Calculated properties

TiSi(110) [Pnma] on Au(111) [Fm-3m] | r2SCAN+rVV10 | ideal work of separation (W_sep): 2.62 J m-2 | shortest nearest-neighbour distance across the interface: 2.45 Å | contact potential difference V_CPD: -1.18 eV
Co(0001) [P63/mmc] on Zr(0001) [P63/mmc] | r2SCAN+rVV10 | ideal work of separation (W_sep): 4.43 J m-2 | shortest nearest-neighbour distance across the interface: 2.49 Å | contact potential difference V_CPD: 0.741 eV